At the DFT (r2SCAN) level, V12Mo2SiGe (Fm-3, No. 202) shows a mean atomic volume of 13.6 Å^3/atom.